DFT results

Ba$_{5}$BiPO$_{2}$ (space group Cm) | DFT-HSE06 | energy of formation -1.75 eV per atom
Hf$_{2}$ZrSiC$_{4}$ (space group P3m1), P3m1 ordered phase, 30% dissimilar pairs | DFT-PBEsol | energy of formation -0.16 eV per atom
Mg$_{2}$Pt$_{4}$AlGa$_{3}$ (space group C2) | DFT (LDA) (remark: doubtful: it includes the strain energy of another functional's geometry) | energy of formation -0.69 eV per atom
C6H18B3Cl6N3Si3 (space group R3c) | HSE06+D3(BJ) | energy of formation -0.62 eV per atom
Ru$_{2}$Co$_{2}$Cu$_{2}$AlGa (space group P4mm) | PET-OMat-S (machine-learned potential) | energy of formation -0.01 eV per atom
Sn7S5Se2 (space group R-3m) | DFT (LDA) (remark: doubtful: it includes the strain energy of another functional's geometry) | energy of formation -0.57 eV per atom
ordered Sn$_{0.5}$Si$_{2.5}$C (space group Pmm2) | PET-OMAD-S (machine-learned potential) | energy of formation 0.41 eV per atom
RbCdBiBr$_{6}$ (space group P312) | DFT (LDA) (remark: doubtful: it relaxed to a cell whose proportions differ from the given one's by over 8%) | energy of formation -1.28 eV per atom